Simulation summary

| Compound | Symmetry | System | Method | Result |
|---|---|---|---|---|
| Mo₂SSe₂Te | Pm | biaxial ε∥ = -2%, (001) plane | rVV10 | elastic strain energy 10.51 meV per atom; average in-plane stress (tensile positive) -3.938 GPa |
| K2Li2PtO4 | C2/m | +0.5% uniaxial strain along [001] | MACE-MPA-0 (machine-learned potential) | elastic strain energy 0.074 meV per atom; longitudinal stress in uniaxial tension (+) or compression (−) 0.373 GPa |
| B₄Ga₃P₇ | I4̄m2 | biaxial ε∥ = -2%, (100) plane | r2SCAN | elastic strain energy 11.90 meV per atom; average in-plane stress (tensile positive) -6.503 GPa |
| InAl2NAs2 | Imm2 | -2.25% biaxial strain in the (100) plane, other dimensions held | SOGGA | elastic strain energy 14.03 meV per atom; average in-plane stress (tensile positive) -5.292 GPa |
| AlAs₂In₃Sb₂ | Cmm2 | uniaxial [010] strain of +1% | r2SCAN | elastic strain energy 0.703 meV per atom; longitudinal stress in uniaxial tension (+) or compression (−) 0.742 GPa |
| Be₄CdS₂Se₃ | Imm2 | ε = +3% along [010], all other strain components zero | r2SCAN | elastic strain energy 6.990 meV per atom; longitudinal stress in uniaxial tension (+) or compression (−) 4.024 GPa |
| Si2N2O | Cmc21 | +3.38% shear strain between [001] and [100] | PET-OMat-S (machine-learned potential) | elastic strain energy 2.513 meV per atom; tangential stress 1.972 GPa |
| cinnabar (HgS) | P3221 | +1% biaxial strain in the (0001) plane | r2SCAN+D3(BJ) | elastic strain energy 0.460 meV per atom; average in-plane stress (tensile positive) 0.358 GPa |
| F₆GaInMn | P312 | biaxial ε∥ = +1.5%, (0001) plane | PET-OMat-S (machine-learned potential) | elastic strain energy 2.099 meV per atom; average in-plane stress (tensile positive) 1.310 GPa |
| GaInN₄Sc₂ | P3m1 | uniaxial [0001] strain of +0.8% | r2SCAN | elastic strain energy 0.226 meV per atom; longitudinal stress in uniaxial tension (+) or compression (−) 0.872 GPa |
| Ge₂SiSn | Pmm2 | uniaxial [100] strain of -0.8% | TPSS | elastic strain energy 0.309 meV per atom; longitudinal stress in uniaxial tension (+) or compression (−) -0.608 GPa |
| beryllium telluride | F4̄3m | uniaxial [001] strain of +1.5% | MACE-MPA-0 (machine-learned potential) | elastic strain energy 1.070 meV per atom; longitudinal stress in uniaxial tension (+) or compression (−) 1.009 GPa |
| In3GaTeS3 | Pm | +1.5% biaxial strain in the (001) plane, other dimensions held | PBEsol | elastic strain energy 2.353 meV per atom; average in-plane stress (tensile positive) 0.979 GPa |
| delafossite CuO₂Y | R3̄m | uniaxial [112̄0] strain of -2% | LDA | elastic strain energy 2.972 meV per atom; longitudinal stress in uniaxial tension (+) or compression (−) -3.155 GPa |
| KS₃Tl | Cmc2₁ | [001], [010] shear strain component = +1.12% | LDA | elastic strain energy 0.112 meV per atom; tangential stress 0.134 GPa |
| Pd₂V | Immm | uniaxial [001] strain of -2.4% | MEAM (force field) | elastic strain energy 5.675 meV per atom; longitudinal stress in uniaxial tension (+) or compression (−) -5.558 GPa |